Computed values

Q: What does DFT (PBEsol) give for MoRhPt₂Al₄ [P4mm] (remark: without LO-TO splitting)?
A: The highest Γ-point phonon frequency is 360 1/cm.

Q: What does PET-OMAD-S (machine-learned potential) give for Pd₂AuZn₃ [P4/mmm] (+1.5% biaxial strain in (001), no Poisson relaxation) (remark: without LO-TO splitting)?
A: The highest Γ-point phonon frequency is 189 1/cm.

Task: estimate the MACE-MPA-0 (machine-learned potential) result for NbW₄Mo [C2/m] (remark: without LO-TO splitting).
Answer: highest Γ-point phonon frequency 260 1/cm

Q: What does DFT (PBEsol) give for TiIrCoGe [I-4m2] (uniaxial strain ε = +1% along [001]) (remark: without LO-TO splitting)?
A: The highest Γ-point phonon frequency is 296 1/cm.

Q: What does PET-OMat-S (machine-learned potential) give for LaNiO₄ [P-1] (uniaxial strain ε = +2% along [001]) (remark: without LO-TO splitting)?
A: The highest Γ-point phonon frequency is 820 1/cm.

Task: estimate the DFT (r2SCAN) result for SrAgO₂ [P4/mmm] (uniaxial strain ε = +1.6% along [001]) (remark: without LO-TO splitting).
Answer: highest Γ-point phonon frequency 565 1/cm

Task: estimate the DFT (PBEsol) result for ZnTiN2 [I-42d] (remark: without LO-TO splitting).
Answer: highest Γ-point phonon frequency 759 1/cm

Task: estimate the DFT (r2SCAN) result for kesterite-type Ag₂ZnGeS₄ (constrained to the Ag₂ZnSiS₄ lattice) (remark: without LO-TO splitting).
Answer: highest Γ-point phonon frequency 390 1/cm